Simulation summary

Co$_\text{i}$ in corundum (alumina) (charge +1, 2 unpaired electrons) was studied in DFT (r2SCAN), where its smallest eigenvalue of the on-site force-constant matrix of Co equals 16.6 eV/Å², its Co self-force constant in the principal direction of intermediate stiffness equals 16.6 eV/Å² and its on-site force constant of Co along the stiffest direction equals 25.4 eV/Å².

Within DFT (r2SCAN), dangling bond on a germanium atom with two Ge and one O nearest neighbors, in the vicinity of the GeO$_{2}$/Ge(001) interface (0.9 Å into the Ge from interface 1, total charge 0, reaction: among the atoms of Ge-Cl + H2O, a step that breaks Ge-Cl and O-H and forms Ge-O, Ge-Cl, Ge-O and O-H) (remark: one path at one site in one model; a more direct path may be much lower; may include a change elsewhere in the stack; more than one step, with one saddle converged; not checked against measurements) is found to have a saddle-point energy measured from the neutral passivated site and a gas-phase H$_{2}$O molecule at infinite separation of 0.33 eV.

A Hf atom (bonded to 4 Cl, and to O of the surface) of intact adsorbed HfCl4 on bare (111) surface of cubic bixbyite In$_{2}$O$_{3}$ (coverage 0.56 per nm²) was studied in PBEsol ΔSCF on r²SCAN+rVV10 geometries (remark: not checked against measurements; partly dissociated, with a bond stretched by over 18%; at best metastable, as a reacted form is lower; less sure for a transition metal in a compound), where its shift in Hf 4f7/2 core ionisation energy relative to hafnium attached to 4 Cl in HfCl$_{4}$ gas equals -2.27 eV.

an As dangling bond (backed by three Ga) near the interface of HfO2 on GaAs(110) (1.2 Å into the GaAs from interface 2, the lower (110) face of GaAs against HfO2, total charge 0, reaction: As• + NH3 → As-NH2 + H) was studied in RPBE (remark: one path at one site in one model; the released atom ends up bonded, not free; more than one step, with one saddle converged; not checked against measurements), where its transition-state energy relative to the isolated neutral dangling bond and gas-phase NH$_{3}$ equals 2.72 eV.

the gas-phase dissociative ionization e⁻ + CoCp(CO)(NMe3) → CoCp(CO)⁺ + NMe3 + 2 e⁻ was studied in r²SCAN-D4//ωB97X-D3(BJ) (remark: not checked against measurements; a ground state's spin is unsure), where its thermodynamic energy threshold E$_{thr}$ at 0 K equals 8.22 eV.

Within rev-vdW-DF2 on r²SCAN+rVV10 geometries, one F atom on free-standing graphene with a trivacancy (remark: barely checked against measurements) is found to have an atomic binding energy at the strongest binding site (free-atom reference, exothermic positive) of 5.29 eV, a deepest-site energy with respect to half a F$_{2}$ molecule of -4.12 eV and an energy relative to an adatom on the pristine sheet, at its deepest site of -3.40 eV.

IrCl(CO)$_{3}$* → Ir(CO)$_{3}$* + Cl* on Ir(111) precovered with 15.5 Zn/nm² (1.03 nm² cell) was studied in rev-vdW-DF2 (remark: this method missed its lab check on clean surfaces' barriers; DFT didn't follow the whole path), where its transition-state energy relative to the gas-phase reactant equals -1.21 eV.

Within HSE06 on r²SCAN geometries, an In atom (neighbours O at 2.03, 2.09, 2.13, 2.29 and 2.35 Å; nearest metal In at 3.13 Å; 2.31 Å from the defect) at an O vacancy (charge +2; the missing O was bonded to 3 In; nearest metals In at 2.0 Å, In at 2.3 Å, Zn at 3.3 Å, In at 3.3 Å and In at 3.6 Å) in amorphous indium zinc oxide with an atomic In:Zn ratio of 2:1 (remark: such values missed their lab check, which had only other elements; a learned potential made the glass; the structure isn't a minimum in HSE06; includes a lasting rearrangement of the glass) is found to have a quadrupole coupling constant C_Q of ¹¹⁵In of 443 MHz and a η (EFG) of 0.64.

the Ni_Si substitutional defect at the (113) twin boundary in C54-type TiSi$_{2}$ (substituting for Si 0.4 Å from the boundary plane, one solute atom per 0.72 nm², with a the shortest axis and c the longest) was studied in DFT (r2SCAN) (remark: not checked against measurements; the solute relaxes over 1 Å off that site), where its segregation energy E$_{seg}$ (zero: solute substituting in bulk TiSi$_{2}$, negative: bound) equals -1.81 eV.

the reaction 9/2 [Cu(Me-amd)]2(g) + 13 Al(CH3)3(g) → Cu9Al4(s) + 9 Al(Me-amd)(CH3)2(g) + 21 CH3(g) (Me-amd: N,N'-dimethylacetamidinate) was studied in CCSD(T) with measured sublimation enthalpies and rev-vdW-DF2's formation energy of the solid, where its ΔH(298 K) of reaction equals 18.16 eV.

Within DFT (r2SCAN), CoAl in Pm-3m (in compression along [110], other stresses relaxed) (remark: run without spin, though a magnetic state lies lower at the highest stress) is found to have a lateral strain normal to both the load axis and [001] at 0.8% axial compression of 0.1 %, a lateral strain normal to both the load axis and [001] at 2% axial compression of 0.1 %, a lateral strain normal to both the load axis and [001] at 4% axial compression of 0.2 %, a lateral strain normal to both the load axis and [001] at 6% axial compression of 0.2 %, a lateral strain normal to both the load axis and [001] at 8% axial compression of 0.2 % and a lateral strain normal to both the load axis and [001] at 10% axial compression of 0.2 %.

A surface Co atom (bonded to 9 Co, and to O of the adsorbate; 0.1 Å below the adsorbate-free surface's top heavy atom; one of 2 alike) beside intact adsorbed MoOCl4 on bare Co(0001) (coverage 1.19 per nm²) was studied in RPBE ΔSCF on r²SCAN+rVV10 geometries (remark: its lab check passed, but had no case like this; at best metastable, as a reacted form is lower; about the mean of a spin-split line), where its binding energy offset of the cobalt 2p3/2 photoemission peak from the substrate's own peak equals -0.07 eV.

Within hybrid DFT (HSE06), C$_\text{O}$ in ordered Hf$_{0.5}$Zr$_{0.5}$O$_{2}$ in Pc (on the O site with 1 Hf + 2 Zr neighbours at a mean 2.11 Å, net spin 0 μB at charge 0 and 1 μB at charge -1, in a metastable form at charge -1) (remark: one charge is never the lowest (negative U); a lower electronic state was found; other motions may carry the capture; one vibration describes it poorly; the host also self-traps holes; from an extrapolated curve; such barriers missed their lab check, and real ones can be far lower) is found to have a Marcus barrier for hole capture in charge state -1 of 0.10 eV.

The band of the bend of OH bonded to Si (mixed with the Si-O stretch of OH bonded to Si; the lower in wavenumber of 2 such; 3 modes per cell) at the reacting site after the step O-H* + Hf(OMe)4 → O-Hf(OMe)3* + MeOH on α-cristobalite SiO2(101) with 4.9 single silanols per nm² (1.6 nm² cell) was studied in rev-vdW-DF2 (remark: not checked against measurements; the product may have lower forms), where its surface-normal component of the infrared intensity per cell equals 150 km/mol.

Within DFT (r2SCAN), Ti2AlN in P63/mmc (MAX-phase structure, in tension along [10-10], other stresses relaxed) is found to have a transverse strain perpendicular to the loading direction and to [$\bar{1}$2$\bar{1}$0] at 1% tensile strain of -0.3 %, a transverse strain perpendicular to the loading direction and to [$\bar{1}$2$\bar{1}$0] at 2.5% tensile strain of -0.6 %, a transverse strain perpendicular to the loading direction and to [$\bar{1}$2$\bar{1}$0] at 5% tensile strain of -1.3 %, a transverse strain perpendicular to the loading direction and to [$\bar{1}$2$\bar{1}$0] at 7.5% tensile strain of -1.9 %, a transverse strain perpendicular to the loading direction and to [$\bar{1}$2$\bar{1}$0] at 10% tensile strain of -2.6 % and a transverse strain perpendicular to the loading direction and to [$\bar{1}$2$\bar{1}$0] at 12.5% tensile strain of -3.3 %.

Within HSE06 on r²SCAN geometries, an O atom (neighbours Ga at 1.91 Å (which has 4 O), Ga at 2.04 Å (5 O), In at 2.20 Å (6 O); 3.63 Å from the defect) at interstitial H (charge -1; as H on metal; nearest metals Ga at 1.7 Å, In at 2.1 Å, Ga at 2.5 Å, Ga at 3.1 Å and Ga at 3.4 Å) in amorphous indium gallium oxide with an atomic In:Ga ratio of 1:2 (remark: such values missed their lab check; a learned potential made the glass; usually not the lowest form at this charge) is found to have a C_Q (e²qQ/h) of ¹⁷O of 4.00 MHz and a η (EFG) of 0.60.

Within hybrid DFT (HSE06), interstitial Pt in HfSiO4 in I41/amd is found to have a minimum Pt–Si interatomic distance in charge state -4 of 2.30 Å.

An O atom (bonded to 2 Ga and 1 Zn; to 1 In, 2 Ga and 1 Zn without the defect; 2.51 Å from the defect) at an O vacancy with one H 2.5 Å away (charge -1; as H on metal; the missing O was bonded to 1 In and 2 Zn; the metals nearest to the vacant site are Zn at 1.2 Å, In at 1.9 Å, Zn at 2.8 Å, Ga at 3.1 Å and Ga at 3.4 Å) in low-density amorphous InGaZnO$_{4}$ (5.24 g/cm³) was studied in DFT (r2SCAN) (remark: such values missed their lab check; a learned potential made the glass; metals trap two of the electrons, and in HSE06 such forms are almost never as stable as charge +1), where its C_Q (e²qQ/h) of ¹⁷O equals 3.98 MHz and its η (EFG) equals 0.69.

Within DFT (r2SCAN), an O atom (bonded to 2 In and 2 Ga; 2.28 Å from the defect) at an O vacancy (charge +2; the missing O was bonded to 3 In and 1 Ga; nearest metals In at 2.2 Å, Ga at 2.2 Å, In at 2.3 Å, In at 2.5 Å and In at 3.3 Å) in amorphous indium gallium oxide with an atomic In:Ga ratio of 3:1 (remark: such values missed their lab check; a learned potential made the glass; the structure isn't a minimum in HSE06) is found to have a C_Q (e²qQ/h) of ¹⁷O of 2.20 MHz and a η (EFG) of 0.25.

Within DFT (r2SCAN), the S$_\text{O}$–F$_\text{O}$ center in m-hafnium oxide (charge -1, on the O site with 3 Hf at 2.04 to 2.14 Å) is found to have a net atomic charge from Bader analysis for one Hf atom 1.8 Å from the center of the defect of 2.20 e, a net atomic charge from Bader analysis for one O atom 2.4 Å from the center of the defect of -1.32 e, a Bader charge on a single Hf atom at 2.9 Å from the defect centre, the lower of 2 distinct values there of 2.48 e, a q$_{Bader}$(Hf) for one atom 2.9 Å from the defect center (higher of 2 distinct values at this distance) of 2.65 e, a net atomic charge from Bader analysis for one Hf atom 3.1 Å from the center of the defect of 2.44 e and a net atomic charge from Bader analysis for one O atom 3.1 Å from the center of the defect of -1.39 e.

Within DFT (PBEsol), cation-codoped polar orthorhombic ZrO$_{2}$ containing Ga (9.38% of cation sites) and V (9.38% of cation sites) (stress-free, one quasi-random Zr26Ga3V3O64 cell, single domain, axis 1 the long one and 3 along the polarization as counted from fluorite) (remark: not checked against measurements) is found to have a C44 of 65 GPa, a C55 of 38 GPa and a C66 of 69 GPa.

Al(CH$_{3}$)Cl* on Al-terminated NiAl(100) was studied in r²SCAN+rVV10//rev-vdW-DF2 (remark: the same calculation in rev-vdW-DF2 missed its lab check), where its formation energy referenced to solid Al and gas-phase CH$_{4}$, HCl and H$_{2}$ equals -2.07 eV.

Within r²SCAN+rVV10 with PBEsol's Born charges and ε∞, rs-CaO (16-f.u. supercell, 1 Ca replaced with Ba) (stress-free, space group Im-3m, pseudocubic axes a ≤ b ≤ c, single domain at 0 K and fixed strain) (remark: this method missed its lab check) is found to have an average static dielectric constant of 17.2, an a-axis static dielectric constant of 17.2, a static permittivity in the b direction of 17.2 and an ε$_{c}$(0) of 17.2.

Re on Ga's site in beta-Ga2O3 in C2/m (charge +2, spin 1, on the Ga site with 6 O at a mean 2.00 Å, about C1 symmetry, nucleus: Ga with 4 O at 1.81 to 1.92 Å, 3.41 Å from the atom with the most spin) was studied in PBEsol on HSE06 geometries, where its nuclear quadrupole coupling constant (NQCC) of gallium-69 equals 31.1 MHz and its ∫(ρ↑ − ρ↓) dV over the atom's Voronoi cell equals 0.010 electrons.

Within RPBE//rev-vdW-DF2, Ni(CH$_{2}$CHCH$_{2}$)$_{2}$* → Ni(CH$_{2}$CHCH$_{2}$)(CH$_{2}$CHCH)* + H* on Ni/Si-terminated NiSi(111) with 2.6 H/nm² preadsorbed (1.16 nm² cell) (remark: the layer rearranges into a higher form than its reference, and a lower one may exist; it binds differently on the clean surface) is found to have a transition-state energy relative to that on the clean surface, both referenced to the gas phase of 0.90 eV.

one additional N atom incorporated in an amorphous TiN matrix (in one cell, at the highest saddle of the easiest endless path, with nearby atoms N 1.72, Ti 1.92, Ti 2.04, Ti 2.14 Å away) was studied in DFT (r2SCAN) (remark: a learned potential made the glass), where its imaginary mode frequency of N, lowest of three, host atoms frozen equals 344 cm⁻¹, its frequency of the second-lowest of the three nitrogen vibrational modes with the host held fixed equals 298 cm⁻¹ and its highest of the three normal-mode frequencies of nitrogen in a rigid host equals 579 cm⁻¹.

Within r²SCAN+rVV10//rev-vdW-DF2, the iodine adatom on the (111) face of rhodium with a pre-existing adlayer of 1.9 2,4-pentanedionate ligands per nm² (1.57 nm² cell, acac: acetylacetonate) (remark: the same calculation in rev-vdW-DF2 missed its lab check on clean surfaces; the slab's lower magnetic state isn't used) is found to have a binding energy to the surface (negative if bound) of -3.60 eV.

AlI$_{3}$/Al-terminated Al$_{3}$Ti(110) with an F precoverage of 15.0 nm⁻² (1.4 nm² cell) was studied in rev-vdW-DF2 (remark: this method missed its lab check on clean surfaces; the surface itself rearranges; it may split as it lands; an adsorbed state may be short-lived; the layer has a lower arrangement that the search missed; may include a further rebuilding of the surface; it binds differently on the clean surface), where its shift in adsorption energy vs. the clean surface (positive if weaker) equals 1.29 eV.

Within LDA on r²SCAN+rVV10 geometries, a short-circuited metal-insulator-metal stack (metal: Pt(111), insulator: wurtzite Al$_{0.67}$Sc$_{0.33}$N(0001)) (8 cation planes thick, ordered alloy with zigzag chains of the rarer cation, fcc Pt strained to fit the film, abrupt single-domain model, with Ti in place of the metal of the electrode's first plane at its top interface, polarized toward the top interface) (remark: not checked against measurements; an electrode reconstructed) is found to have a top-interface electron barrier change from the unmodified interface of -1.27 eV.

the protonolysis reaction TiBr$_{2}$Cl$_{2}$(g) + HCl(g) → TiBrCl$_{3}$(g) + HBr(g) was studied in transition-state theory with Eckart tunneling on ωB97M-V//ωB97X-D3(BJ) (remark: this method missed its lab check on rates), where its log10 k at 100 °C (high-pressure limit, k in cm³ molecule⁻¹ s⁻¹) equals -21.8, its log10 k at 200 °C (high-pressure limit, k in cm³ molecule⁻¹ s⁻¹) equals -19.9, its log10 k at 300 °C (high-pressure limit, k in cm³ molecule⁻¹ s⁻¹) equals -18.6 and its log10 k at 400 °C (high-pressure limit, k in cm³ molecule⁻¹ s⁻¹) equals -17.7.

Within optB88-vdW//rev-vdW-DF2, CH2OH adsorbed on Ru(0001) precovered with 1.3 dmbd per nm² (1.59 nm² cell, dmbd: 2,3-dimethylbutadiene) (remark: the same calculation in rev-vdW-DF2 missed its lab check on clean surfaces; the clean surface's cell may differ in width) is found to have a shift in adsorption energy vs. the clean surface (positive if weaker) of 0.05 eV.

Within LAK on r²SCAN geometries, hexagonal ZnO (P63mc) in which Y substitutes for 1.39% of the Zn (dopant concentration 5.9×10²⁰ cm⁻³) (periodic array of neutral dopants, at the undoped r2SCAN lattice, no spin-orbit coupling) (remark: not checked against measurements) is found to have a root-mean-square matrix element for electron scattering by dopants, multiplied by the cell volume, at wavevector transfer 0.40 Å⁻¹ and 0.54 eV from the band edge of 35 eV Å³.